Computed values

[G0W0 from r2SCAN + r2SCAN relaxation energies] InAl3As4 (No. 215), interstitial B atom, atomically ordered alloy (remark: a lower state may be missing; a charge may not be stable; not converged with the cell's size; not checked against measurements): transition level ε(+1/0) measured from the VBM = 1.65 eV, transition level ε(0/-1) measured from the VBM = 1.56 eV
[r2SCAN+rVV10] zb-AlN:In,Y with In on 4.17% and Y on 4.17% of cation sites, cell and ions relaxed to zero stress, single Al44In2Y2N48 SQS cell: average Bader charge of Al = 2.49 e, average Bader charge of Y = 1.96 e, average Bader charge of In = 1.51 e, average Bader charge of N = -2.43 e
[DD-PBE0 + transition-state theory with r2SCAN prefactors] H at an interstitial site in amorphous Sn-Zn oxide (Sn:Zn = 1:1 at. ratio), number of atoms: 155, sample index: 4 (remark: a learned potential made the glass; the activation energy is too high, to judge by measurements on In-Ga-Zn oxides): diffusion activation energy of the defect (charge state +1, 100–400 °C) = 1.19 eV, Arrhenius pre-exponential of the diffusivity as log10(D0 in cm²/s), q = +1, T = 100–400 °C = -1.9
[hybrid DFT (HSE06)] 3C-silicon carbide (No. 216), Au-for-Si substitution, 3C polytype, charge 0, spin 3/2, about Td symmetry, nucleus: C with 4 Si at 1.88 to 1.89 Å, 4.78 Å from the atom with the most spin, mean of 12 alike: isotropic HFCC for ¹³C = 5.30 MHz, dipolar ¹³C hyperfine coupling constant T (A∥ = a_iso + 2T) = 1.31 MHz, spin-up minus spin-down electron count in the atom's Voronoi cell = 0.034 electrons, s-projected spin magnetization within the atom's PAW sphere = 0.003 electrons, PAW-sphere p spin population of the atom = 0.020 electrons
[hybrid DFT (HSE06)] sapphire (alumina), vanadium-for-Al substitution, net magnetization 2 μB (q = 0), 3 μB (q = -1): transition level ε(0/-1) measured from the VBM = 5.09 eV, transition level ε(0/-1) measured down from the CBM = 3.03 eV
[binary-encounter-Bethe (BEB) theory on G0W0 levels//ωB97X-D3(BJ)] gaseous SiF3(OiPr), name: trifluoro(isopropoxy)silane (remark: not checked against measurements): peak position of the electron-impact ionization cross section = 93 eV
[r2SCAN molecular dynamics] free monolayer of h-BN, one impact of a neutral 25 eV Ar atom, incident along the normal, on a line that passes 0.08 Å from N at the top and 1.38 Å from B at the top, slab at 0 K, depths below the host's highest atom, negative above it (remark: one trajectory, not a mean): lattice kinetic energy of the slab at time 103 fs = 12.47 eV, lattice kinetic energy of the slab at time 144 fs = 11.59 eV, lattice kinetic energy of the slab at time 351.3 fs = 9.89 eV
[rev-vdW-DF2] reaction of adsorbed AlI2 with adsorbed CuCl to form adsorbed AlClI2 and an adsorbed copper atom on Al/Cu-terminated η2-CuAl(001), with cell axes ordered b < c < a: copper-chlorine distance in the activated complex (bond being broken) = 2.52 angstrom, Al-Cl bond length in the transition state (forming bond) = 2.92 angstrom, ν‡ (magnitude of the imaginary frequency, fixed slab) = 72 cm-1, Q_ads^TS (Bader, net) = -0.76 e, zero-point energy correction to the forward activation energy = -0.01 eV
[DD-r2SCAN] wurtzite beryllium oxide, F-for-O substitution, net magnetization 0 μB (q = -1), 1 μB (q = -2) (remark: one charge is never the lowest (negative U)): offset ΔQ of the potential energy curve minima for charge states -1 and -2 = 2.01 amu^½ Å, peak atomic displacement for the -1/-2 charge-state pair = 0.40 angstrom
[rev-vdW-DF2] Cl transfer to the surface (Al(CH3)2Cl* → Al(CH3)2* + Cl*) on the Al-terminated Al3Ti(110) slab with a preadsorbed I layer of 6.4 atoms nm⁻², A = 1.4 nm² (remark: this method missed its lab check on clean surfaces' barriers; the layer has a lower arrangement that the search missed; the saddle has no imaginary mode on a rigid slab; the surface itself rearranges; counts from the reactant's rearranged layer; the top may be too high, as its layer is in a higher form than the reactant's; it binds differently on the clean surface; the clean surface's value is doubtful): coverage-induced shift of the transition-state energy from its clean-surface value, both relative to the gas phase = 1.34 eV
[harmonic transition-state theory on rev-vdW-DF2] SiI3OCH3(ads) → CH3O(ads) + SiI3(ads) on ZrSi2(021) (Si termination, axis order c < a < b) (remark: this method missed its lab check on barriers; the path may rise further; only an estimate, as no saddle converged; further bonds break past the saddle): log10 of the rate constant of the forward reaction in s⁻¹ at 200 °C = 10.5, log10 of the rate constant of the forward reaction in s⁻¹ at 300 °C = 10.8, log10 of the rate constant of the forward reaction in s⁻¹ at 400 °C = 11.0, common logarithm of the rate constant of the back reaction in s⁻¹ per site, at 300 °C and unit coverages = -2.1, log10 of the reactive sticking coefficient at 300 °C = -0.3
[DFT (r2SCAN)] a-In-Zn-O (cation ratio In:Zn = 1:2), O atom (bonded to 4 Zn; 3.81 Å from the defect) at interstitial H (charge -1; as a hydroxyl; nearest metals Zn at 2.2 Å, In at 2.5 Å, Zn at 2.5 Å, Zn at 2.6 Å and Zn at 2.7 Å) (remark: such values missed their lab check; a learned potential made the glass; it may ionize in a larger cell; metals trap two of the electrons, and in HSE06 such forms are almost never as stable as charge +1; includes a lasting rearrangement of the glass): C_Q(¹⁷O) = -2.05 MHz, EFG asymmetry parameter η = 0.24
[optB88-vdW//rev-vdW-DF2] reaction SiHCl3* → SiHCl2* + Cl* on Si-terminated IrSi(011) (axes b < a < c) precovered with 2.5 CH2CHCH2 per nm², A = 1.57 nm² (remark: the same calculation in rev-vdW-DF2 missed its lab check on clean surfaces' barriers; the barrier may be too high, as the path starts above the reactants' lowest state; the layer rearranges into a higher form than its reference, and a lower one may exist; the clean surface's value is doubtful; the saddle is mainly another motion than the bond's breaking; further bonds break past the saddle): coverage-induced shift of the transition-state energy from its clean-surface value, both relative to the gas phase = 0.52 eV
[DD-PBE0 on HSE06 geometries] rutile titanium dioxide, pair made of a Mg-for-Ti substitution and a Mg-for-Ti substitution, charge -1, spin 1/2, about C1 symmetry, nucleus: O with 1 O at 1.32 Å, 2 Mg at 2.03 to 2.25 Å and 1 Ti at 2.56 Å, 1.32 Å from the atom with the most spin (remark: this charge is never the stable one; the sign means little, as η is near 1): ¹⁷O CQ = 15.6 MHz
[LAK ΔSCF on r2SCAN geometries] In-Ga-Zn oxide (amorphous, 5:1:3 metal atomic ratio), Zn atom (neighbours O at 1.93, 1.96, 2.02 and 2.07 Å; nearest metal Zn at 3.00 Å; 3.52 Å from the defect) at interstitial H (charge +1; as a hydroxyl; nearest metals Zn at 2.4 Å, Ga at 2.4 Å, In at 2.4 Å, In at 2.5 Å and Zn at 2.6 Å) (remark: not checked against measurements; a learned potential made the glass; without the cell's charged background, about 0.2 eV higher per unit of positive charge): Zn 2p chemical shift in binding energy, referenced to the average of all Zn sites in the defect-free film = 0.21 eV
[DFT-PBEsol] rutile germanium dioxide, interstitial Fe atom, lowest-energy structure on the migration pathway (remark: not checked against measurements): relaxation volume at charge +2, Fermi level at the top of the valence band = 13.7 Å^3, relaxation volume ΔV_rel of the +2 charge state, Fermi energy at the conduction band edge = 30.2 Å^3
[RPBE on rescaled rev-vdW-DF2 geometries] interstitial O atom just below the stepped (10-15) surface of ruthenium, most favorable subsurface site in the top 2.15 Å for the most weakly adsorbed atom at a coverage of 14.8 O atoms per nm² (15 per supercell), the rest left on the surface (remark: the same calculation in rev-vdW-DF2 missed its lab check on pure metals): energy relative to adsorbed O = 1.64 eV
[rev-vdW-DF2] α-cristobalite SiO2(101) with 4.9 single silanols per nm², band of the skeletal bend at CH bonded to two C and Ru (mixed with the bend of CH bonded to two C and Ru; skeletal bend at Ru bonded to five C and two O; the higher in wavenumber of 2 such; one mode per cell) at the reacting site before the step O-Ru(C5H5)* + H2O + H2O → O-Ru(OH)* + CpH + H2O (earlier: RuCp2 binds at O-H and loses Cp as CpH), 1.6 nm² cell (remark: not checked against measurements): IR intensity per cell from the dynamic dipole normal to the surface = 1.3 km/mol
[r2SCAN on HSE06 geometries] 2H-aluminum nitride, pair made of a Si-for-Al substitution and a Sc-for-Al substitution, charge 0, spin 1/2, about C1 symmetry, nucleus: Si with 4 N at 1.71 to 1.79 Å, part of the defect, 3.18 Å from the atom with the most spin (remark: the isotropic part lacks core polarization): ²⁹Si isotropic hf coupling (Axx + Ayy + Azz)/3 = -37.7 MHz, anisotropic part b of the silicon-29 hyperfine interaction (where A∥ = a + 2b) = -1.81 MHz
[rev-vdW-DF2//r2SCAN+rVV10] bare m-HfO2(001) surface, etch step *HfCl + HCl(g) → *HfCl-Cl + H (on 1 O), where Cl is shared with Hf (HCl splitting its H-Cl bond; once the site has reacted with 1 HCl), cell area 1.06 nm² (remark: not checked against measurements; other bonds change too; the surface is metastable, as it has a lower form): energy change for the same dissociation on going from isolated reactants to the most stable product identified (whose bonding need not match the equation) = -1.21 eV
[r2SCAN with semicore states] a-In-Ga-O (cation ratio In:Ga = 1:2), O atom (bonded to 2 In and 1 Ga at 1.89 to 2.17 Å), defect-free, melt-quenched sample 6 (remark: such values missed their lab check; a learned potential made the glass): C_Q(¹⁷O) = 5.18 MHz
[TASK on r2SCAN geometries] GaN (P63mc) with Sc on 6.25% of the Ga sites (2.7×10²¹ cm⁻³), periodic array of neutral dopants, at the undoped r2SCAN lattice, no spin-orbit coupling (remark: not checked against measurements): number of free carriers each dopant contributes to the host bands = 0.00
[rev-vdW-DF2] Ir(CH2CHCH2)2(CH2CCH2) adsorbed on Ir(111) precovered with 5.0 CH3C per nm², 1.61 nm² cell (remark: this method missed its lab check on clean surfaces): formation energy relative to Ir(s), CH4(g) and H2(g) = 8.62 eV, shift in adsorption energy vs. the clean surface (positive if weaker) = 1.64 eV
[DFT (r2SCAN)] a-In-Zn-O (cation ratio In:Zn = 2:1), O atom (bonded to 3 In; 3.13 Å from the defect) at interstitial H (charge +1; as a hydroxyl; nearest metals Zn at 2.3 Å, In at 2.6 Å, In at 2.7 Å, In at 2.8 Å and In at 3.0 Å) (remark: such values missed their lab check; a learned potential made the glass): C_Q(¹⁷O) = 4.89 MHz, EFG asymmetry parameter η = 0.63